DFT results

Ag4Pd4Pt (I4/mmm) by DFT-LDA (remark: doubtful: it includes the strain energy of another functional's geometry) -> Pd5Ag4–Pt5Ag4 mixing energy (I4/mmm endmembers as reference) -7.918 meV per atom